We ran r2SCAN+rVV10 on the etch step (*Ge)3GeCl + F(g) → (*Ge)2GeClF + *Ge• (F• breaking the Ge-Ge back bond) on Ge(111), with one Cl on each top Ge atom (1.25 nm² cell) and found that its final-state length of the newly formed Ge–F bond is 1.78 angstrom.